{"compound": "CoFe₂Ir₉", "space_group": "P4/mmm", "method": "DFT (r2SCAN)", "mean Bader basin volume (Fe) [Å³]": 9.0, "mean Bader basin volume (Co) [Å³]": 9.2, "mean Bader basin volume (Ir) [Å³]": 15.3}
{"compound": "UI3Br", "space_group": "Cmcm", "method": "r2SCAN+rVV10", "volume [Å³/atom]": 43.4}